Crystal, Space group, Theory, Remark, Result
TiIrRhIn, "I-4m2, tetragonal", SCAN, doubtful: it includes the strain energy of another functional's geometry, formation energy per atom -0.75 eV atom⁻¹
ordered Hg0.4Zn0.6S, "R3m, rhombohedral", DFT-PBEsol, -, formation energy per atom -0.54 eV atom⁻¹
Co3PtNi2, "P3m1, trigonal", DFT-r2SCAN, -, magnetization M 1.23 μ_B/atom
FrBaF3, "R3c, rhombohedral", PBE0+SOC, without LO-TO splitting, highest Γ-point phonon frequency 373 cm⁻¹
AuGeBi, "P3m1, trigonal", HSE03+SOC, -, mean atomic volume 24.4 Å³ per atom
Ti2Si3, "P6_3/mmc, hexagonal", OFR2, -, formation energy per atom -0.39 eV atom⁻¹
Sr2GaPO6, "Fm-3m, cubic", DFT-PBEsol, -, formation energy per atom -2.46 eV atom⁻¹
ordered SnS0.8Te0.2, "C2/m, monoclinic", DFT-PBEsol, -, formation energy per atom -0.42 eV atom⁻¹